| crystal | system | method | remark | energy of the solute at its most stable segregation site minus that at an interstitial site in bulk IrAl [eV] |
|---|---|---|---|---|
| IrAl (CsCl prototype), Σ3 (111)[1-10] symmetric tilt GB, F interstitial | 0.62 nm² per solute atom | r²SCAN | not checked against measurements | -3.79 |